compound	space group	method	C46 [GPa]
ScHf₃Pt₄	Pm	r2SCAN meta-GGA	1.9